First-principles data

When a surface Al atom (bonded to 3 N, and to Cl of the adsorbate; 1.7 Å below the adsorbate-free surface's top heavy atom) beside reacted HCl (split into Cl (on Al) and H (on F)) on AlN(0001) with 0.75 F per top-layer Al atom (coverage 1.00 × 10¹⁴ cm⁻²) is calculated with r2SCAN+rVV10 (remark: the slab has an unscreened polarization field; other products may be lower), the minimum Al–N bond length is 1.87 Å, the Al-N bond length (max) is 1.90 Å and the substrate–adsorbate bond distance d(Al–Cl) is 2.21 Å.
When an Al atom (bonded to 3 N, and to O of the surface) of intact adsorbed Al(NMe2)3 on α-cristobalite SiO2(101) with 4.9 single silanols per nm² (coverage 0.61 per nm²) is calculated with r2SCAN+rVV10 (remark: at best metastable, as a reacted form is lower), the minimum Al–N bond length is 1.81 Å, the Al-N bond length (max) is 1.86 Å, the Al–O bond length to the surface is 1.93 Å and the vertical distance above the highest heavy atom of the adsorbate-free surface is 1.7 Å.